Computed values

With r2SCAN+rVV10, we obtain for Zn2SnSb2 [I4cm, No. 108] a mean Bader basin volume (Zn) of 16.6 Å³, a mean Bader basin volume (Sn) of 28.4 Å³ and a mean Bader basin volume (Sb) of 31.8 Å³.

Calculations on Ca2TaPt3Si4 [P-4m2, No. 115] with r2SCAN meta-GGA yield a nearest neighbours (Pt–Si) of 2.43 Å, a nearest neighbours (Ta–Si) of 2.57 Å and a nearest neighbours (Ca–Si) of 3.14 Å.

With r2SCAN shifted to the HSE06 gap, we obtain for Rb2PdF6 [Fm-3m, No. 225] a refractive index at long wavelengths of 1.58, an electronic permittivity of 2.51, a refractive index at 589 nm of 1.61, a Abbe number of 38, an onset of direct absorption at 1 per μm of 4.87 eV and a theoretical onset above band gap of 0.25 eV.

Calculations on CsNa2PSe4 [I-42m, No. 121] with r2SCAN+rVV10 yield a mean electron mass of 0.74 m_e.

With r2SCAN+U+rVV10, we obtain for TlMo2O2Cl7 [P-1, No. 2] an electron mass (at 7° from c) of 17 m_e.

Calculations on BaCeCuSe3 [Cmcm, No. 63] with HSE06 hybrid DFT yield a theoretical band gap of 1.98 eV.

Calculations on TiTaVIr [Pmmm] with r2SCAN meta-GGA yield a net moment of 0.00 μB/atom.

With r2SCAN meta-GGA, we obtain for V5Ru6Si [P2/m] a shear modulus of 109 GPa, a Young's modulus of 287 GPa, a Poisson ratio of 0.32, a density of 9.31 g/cm³, a hydrostatic bulk modulus of 267 GPa and a universal anisotropy index of 0.40.

Calculations on Rb2K4Co2O5 [P4_2/mnm, No. 136] with r2SCAN+U yield an energy above hull of 0.0 meV/atom and a density of 3.32 g/cm³.

With r2SCAN+rVV10, we obtain for CuScTe2 [P2/m, No. 10] a permittivity at 633 nm (ε1) of 8.7 and a permittivity at 633 nm (ε2) of 12.

Calculations on NbV2In [P4/mmm, No. 123] with r2SCAN meta-GGA yield a unscreened plasma energy of free electrons of 2.27 eV, a least unscreened plasma energy over polarisations of 1.52 eV, a lowest plasmon of 14.90 eV, a sunlight absorbed by an opaque piece of 46 %, a daylight through a 10 nm film of 16 % and a width of hyperbolic range of 0.00 eV.

With r2SCAN meta-GGA, we obtain for LaYGaSi [Amm2, No. 38] a unscreened plasma energy of free electrons of 2.88 eV, a least unscreened plasma energy over polarisations of 2.03 eV, a lowest plasmon of 13.22 eV, a sunlight absorbed by an opaque piece of 53 %, a daylight through a 10 nm film of 27 % and a width of hyperbolic range of 0.00 eV.

Calculations on Li2HPO3·H2O [P2_1/c, No. 14] with r2SCAN+rVV10 yield an electrons per atom (filled shells, H 1s) of 0.6, a band centre from the valence band top (filled shells, H 1s) of -4.62 eV, an electrons per atom (filled shells, P 3p) of 1.5, a band centre from the valence band top (filled shells, P 3p) of -4.66 eV, an electrons per atom (filled shells, O 2p) of 5.1 and a band centre from the valence band top (filled shells, O 2p) of -2.29 eV.

With r2SCAN shifted to the HSE06 gap, we obtain for CaZnSbH [P3m1, No. 156] a theoretical onset above band gap of 0.97 eV, an onset of direct absorption at 10 per μm of 2.67 eV, a direct absorption at 589 nm of 0.00 per μm and an efficiency of an ideal solar cell 0.5 μm thick by direct absorption of 6.7 %.

With r2SCAN shifted to the HSE06 gap, we obtain for Fr2NiH4 [P4_2/mnm, No. 136] an onset of direct absorption at 1 per μm of 3.61 eV, a theoretical onset above band gap of 0.15 eV, an onset of direct absorption at 10 per μm of 3.67 eV, a direct absorption at 589 nm of 0.00 per μm and an efficiency of an ideal solar cell 0.5 μm thick by direct absorption of 0.9 %.

Calculations on LaYPt4In2 [P-6m2, No. 187] with r2SCAN meta-GGA yield a permittivity at 633 nm (ε1) of -4.1 and a permittivity at 633 nm (ε2) of 11.

Calculations on Sr6MgZn5 [Cmmm] with r2SCAN meta-GGA yield a reflectance (450 nm) of 61 %, a reflectance (550 nm) of 60 %, a reflectance (633 nm) of 58 % and a reflectance (650 nm) of 58 %.

With r2SCAN meta-GGA, we obtain for La2MgIr3Al4 [P-4m2, No. 115] a reflectance (450 nm) of 54 %, a reflectance (550 nm) of 49 %, a reflectance (633 nm) of 54 % and a reflectance (650 nm) of 54 %.

With r2SCAN meta-GGA, we obtain for Ca2MgIrO6 [P2_1/c, No. 14] a mean Bader charge (Ca) of 1.61 e, a mean Bader charge (Mg) of 1.76 e, a mean Bader charge (Ir) of 2.27 e and a mean Bader charge (O) of -1.21 e.

Calculations on Mg3Au4Al2 [C2/m, No. 12] with r2SCAN meta-GGA yield a colour CIELAB (L*) of 87, a colour CIELAB (a*) of 2, a colour CIELAB (b*) of -2 and a colour CIELAB (C*) of 2.

With r2SCAN meta-GGA, we obtain for SrFe2P2 [I4/mmm, No. 139] a field gradient Vzz (P) of -0.59 ×10²¹ V/m² and a field gradient's asymmetry (P) of 0.23.

With r2SCAN meta-GGA, we obtain for Ca4Ga2Sn5 [P2/m, No. 10] a states at the Fermi level per eV per atom of its element (Ca 3d) of 0.22, a states at the Fermi level per eV per atom of its element (Ga 4s) of 0.021, a states at the Fermi level per eV per atom of its element (Ga 4p) of 0.20, a states at the Fermi level per eV per atom of its element (Sn 5s) of 0.042 and a states at the Fermi level per eV per atom of its element (Sn 5p) of 0.27.

With r2SCAN+rVV10, we obtain for K2SeCl4 [I4/mmm] an electron mass (in the ab plane) of 0.57 m_e and an electron mass (along c) of 13 m_e.

With r2SCAN meta-GGA, we obtain for La2Co3IrAs4 [P-4m2, No. 115] a resistivity times mean free path along worst axis of 38.4 ×10⁻¹⁶ Ω m².